Compound, Symmetry, Method, L*, a*, CIE b*, C* value in CIELAB color space
Sr3Pd8In, "R3m, no. 160", DFT (r2SCAN), 80, 2, 4, 5
LaMg9Rh2, "I4_1/amd, no. 141", DFT (r2SCAN), 83, 1, 1, 2
Sc4Ir5Zn, P4/mmm, DFT (r2SCAN), 77, 4, 15, 15
LaMgPdGe2, "I-4m2, no. 119", DFT (r2SCAN), 74, -1, -2, 2
ZrCoIrSn, "F-43m, no. 216", DFT (r2SCAN), 77, -5, -2, 5
Ni8Sb, "I4/mmm, no. 139", DFT (r2SCAN), 84, -1, 5, 5
Cu2Zn, "I4_1/amd, no. 141", DFT (r2SCAN), 90, 5, 28, 28
CoPdRhS4, Imma, DFT (r2SCAN), 73, 0.00, -2, 2
La3In2Al, P-3m1, DFT (r2SCAN), 82, -5, -1, 5
U4Al7Si5, "I4/mmm, no. 139", DFT (r2SCAN), 79, 3, 1, 3
Sc2Pt2Zn, "Immm, no. 71", DFT (r2SCAN), 73, 4, 8, 9
Nb2PdAl, P4/mmm, DFT (r2SCAN), 80, 6, -2, 7